Simulation summary

r²SCAN0 predicts that C7H4BrNO in P21 (at 4 gigapascals) has a calculated minimum vertical band gap of 4.238 eV.
DSH predicts that In2ZrCl6 in R-3 (on the lattice of In2ZrBr6) has a calculated minimum vertical band gap of 4.843 eV.
evGW@r²SCAN predicts that HgF in I4/mmm has a calculated minimum vertical band gap of 4.825 eV.
DFT (r2SCAN) predicts that Pb4GeS2Se3 in R-3m (biaxial ε_∥ = -0.5%, (11-20) plane) has a calculated minimum vertical band gap of 0.507 eV.
hybrid DFT (HSE06) predicts that Zr4N2O5 in I4cm (+2% equibiaxial strain in (110), other strain components zero) has a calculated minimum vertical band gap of 3.755 eV.
r²SCAN+D3(BJ) gives C4H12P10S8 in P-1 (at 1 GPa) a calculated minimum vertical band gap of 0.825 eV.
DFT (LDA) gives Au2TeBr6 in R-3 a calculated minimum vertical band gap of 1.193 eV.
DD-RSH-CAM predicts that ordered In0.4Ga0.6P in Imm2 (+1.6% equibiaxial strain in (100), other strain components zero) has a calculated minimum vertical band gap of 1.621 eV. In experiments on In0.4Ga0.6P (alloy, F-43m), the optical gap is 1.85 eV (approximate, 3.5-4 nm film made by ion implantation on GaP(111), optical absorption).